Computed values

| Formula | Space group | System | Functional | Remark | Result |
|---|---|---|---|---|---|
| Hf₅Co₂Sb | Fmmm | neutral Hf antisite on the Co site, 32-atom cell, from the pure elements | vdW-DF2 | doubtful: it includes the strain energy of another functional's geometry | E_form 2.88 eV |
| Cs₂GeCl₃Br | Fmm2 | - | hybrid DFT (HSE06) | - | lattice constant a 7.522 Å; cell parameter along the b axis 7.521 Å; cell parameter along the c axis 17.84 Å; D_calc 3.453 g/cm^3; mean nearest-neighbor separation 2.946 Å; average nearest-neighbor distance around Cs (CN = 9) 3.703 Å |
| Cs₂PdS₂ | Cmc2₁ | - | DFT-PBEsol | - | calculated direct gap Eg,dir 1.352 eV |
| HfZrCoSi₂ | C2/m | - | DFT (LDA) | - | N(E) within ~0.4 eV of EF 0.624 states/eV per atom |
| Sr₂CaIr | Pnma | Ir-site Fe, 1 in 8 | hybrid DFT (HSE06) | doubtful: the cell isn't fully relaxed | N(E) within ~0.4 eV of EF 0.492 states/eV per atom; spin polarisation of the electronic states near the Fermi level -0.49 %; net spin magnetic moment per cell 2.889 μ_B; highest spin moment of any atom 3.191 μ_B |
| CdI2-type zirconium(IV) telluride | - | - | vdW-DF3-opt1 | - | N(E) within ~0.4 eV of EF 0.343 states/eV per atom |
| Ba₂ScHfO₆ | Fm3̄m | neutral missing Ba atom, 30-atom cell, from the pure elements | DFT (r2SCAN) | - | E_form 10.24 eV |
| Sr2CoOsO6 | I4/m | (100) surface, 8.2 Å film | DFT (r2SCAN) | - | E_surf 1.18 J m⁻² |
| V₂Ru₃Ir₃ | P6̄m2 | neutral vanadium antisite on the Ru site, 24-atom cell, from the pure elements | DFT (r2SCAN) | - | E_form -0.73 eV |
| Pd2AsTe | P-6m2 | (11-20) surface, 9.9 Å film | WC | - | calculated energy band gap 0.00 eV |
| Cu₂As₂ClF₉ | P1 | close pair | TM | not the ground state; doubtful: the moment doesn't fit the electron count, so bands are partly filled on this k-mesh | net spin magnetic moment per cell 2.951 μ_B; highest spin moment of any atom 0.753 μ_B |
| TiIrAu | C2/m | - | DFT-PBEsol | - | lowest optical phonon frequency at Γ (imaginary shown as negative) 67.83 cm^-1 |
| BaIrGe | P2₁3 | Ba-site Ca, 1 in 8 | DFT (r2SCAN) | - | lattice constant a 6.702 Å; volume change per atom -2.548 % |
| K₂NaCuF₆ elpasolite | - | - | DFT-PBEsol | not the ground state | VRH Young's modulus 63.67 GPa; elastic stiffness coefficient c11 100.2 GPa; elastic stiffness coefficient c12 21.83 GPa; highest spin moment of any atom 1.098 μ_B |
| V₂MoCr | P4/mmm | - | SevenNet-0 (machine-learned potential) | without LO-TO splitting | highest optical phonon frequency at Γ 235 cm^-1 |
| Mg8Ag2In | Imm2 | (010) surface, 21.3 Å film | DFT (LDA) | - | N(E) within ~0.2 eV of EF 0.385 states/eV per atom |